First-principles data

| compound | symmetry | case | functional | average outward movement of the atoms coordinating the defect site [angstrom] | largest atomic shift in the host crystal [angstrom] |
|---|---|---|---|---|---|
| HfTaCN | R3m | neutral C-on-N antisite, 28-atom cell | DFT-r2SCAN | -0.042 | 0.062 |
| Mg2TiGeO6 | R3 | neutral Mg-on-Ge antisite, 40-atom cell | DFT-PBE | 0.137 | 0.175 |
| TaWS2Se2 | P3m1 | neutral Ta vacancy, 24-atom cell | r²SCAN+rVV10 | 0.043 | 0.158 |
| GeN4Si2 | No. 6 | Vac(N)⁰ (site 2 of 8), 28-atom supercell | DFT-PBEsol | -0.113 | 0.318 |